First-principles data

Q: What does optB88-vdW give for Hf₂ZrSTe₃Se₂ [Cm, monoclinic]?
A: The calculated band gap is 0.00 eV.

Q: What does rVV10 give for the (001) facet of AlN (aluminium nitride) [Fm-3m, cubic] (t_film = 6.1 Å)?
A: The ionization energy is 4.99 eV.
When AlN (P63mc) is measured, the ionisation energy is 9.5 eV (air-exposed epitaxial film, unchanged after sputter and anneal, synchrotron ARUPS).

Task: estimate the SevenNet-0 (machine-learned potential) result for CoCuSi₂ [Pmc2₁, orthorhombic] (remark: doubtful: it relaxed to a cell whose proportions differ from the given one's by over 8%).
Answer: lowest optical phonon at the zone centre (negative if imaginary) 102.6 cm⁻¹

Task: estimate the PBE0@PBE result for a 3C-carborundum(110) slab (4.6-Å-thick slab passivated with hydrogen).
Answer: calculated band gap 4.36 eV
In the lab, bulk SiC (beta, F-43m) shows a band gap of 2.4 eV.